[r²SCAN] monoclinic CaPt2Si3 (C2/m, no. 12): number of electrons in occupied 5d states per Pt atom = 9.0, centroid of the occupied Pt 5d PDOS (EF = 0) = -4.71 eV, number of electrons in occupied 3p states per Si atom = 3.0, centroid of the occupied Si 3p PDOS (EF = 0) = -4.53 eV
[r²SCAN] monoclinic HfAu6In (C2/m, no. 12): number of electrons in occupied 5d states per Hf atom = 3.1, centroid of the occupied Hf 5d PDOS (EF = 0) = -3.52 eV, number of electrons in occupied 5d states per Au atom = 9.6, centroid of the occupied Au 5d PDOS (EF = 0) = -5.06 eV, number of electrons in occupied 5s states per In atom = 1.4, centroid of the occupied In 5s PDOS (EF = 0) = -6.20 eV
[r²SCAN+rVV10] monoclinic C6H8Cl2N4S2 (P21/c, no. 14): number of electrons in occupied 3p states per S atom = 3.7, S 3p-band center vs. VBM (occupied states) = -4.42 eV, number of electrons in occupied 3p states per Cl atom = 5.7, Cl 3p-band center vs. VBM (occupied states) = -1.71 eV
[r²SCAN] cubic AgZr4S8 (F-43m, no. 216): number of electrons in occupied 4d states per Ag atom = 9.8, centroid of the occupied Ag 4d PDOS (EF = 0) = -4.47 eV, number of electrons in occupied 4d states per Zr atom = 2.6, number of electrons in occupied 3p states per S atom = 4.7, centroid of the occupied S 3p PDOS (EF = 0) = -4.00 eV